Computed values

When B2 AuZn is calculated with DFT-PBEsol (remark: without LO-TO splitting), the highest optical phonon frequency at Γ is 143 cm⁻¹.

When MgNi₄S₆ (R3̄, no. 148) is calculated with DFT-PBEsol, the E_f is -0.50 eV/atom.